According to r²SCAN+rVV10, a 2D form of ReWS$_3$Te (P2$_1$/m, No. 11) (1 layer) has a density of states within about 0.2 eV of the Fermi level of 0.421 states/eV per atom. According to r²SCAN, a 2D form of HfSeTe (P3m1, No. 156) (2 layers) has a density of states within about 0.2 eV of the Fermi level of 0.137 states/eV per atom. According to r²SCAN, Fe$_2$CaP$_2$(101) (I4/mmm, No. 139) (3.6 Å film) (remark: doubtful) has a density of states within about 0.2 eV of the Fermi level of 0.885 states/eV per atom. At the RPBE level, CoZr$_2$P(010) (P2$_1$/m, No. 11) (3.6 Å film) shows a density of states within about 0.2 eV of the Fermi level of 0.996 states/eV per atom.